{"compound": "[Ce(C4H2O4)(H2O)8]⁺ dissolved in water", "system": "capped square antiprismatic, doublet, ligand bound by 1 carboxyl O; ligand, in any protonation state: maleate", "method": "B3LYP-D4/C-PCM with no outer waters", "bond length from Ce to the ligand's carboxyl O [Å]": 2.446, "shortest bond length from Ce to water [Å]": 2.578, "longest bond length from Ce to water [Å]": 2.683}